DFT results

1. La2BiAs [No. 166], compare: mixture: LDA against the same mixture formation energy with respect to competing phases (LDA) 18 meV per atom
2. TiMnCo [No. 74]: r²SCAN formation enthalpy -0.26 eV atom⁻¹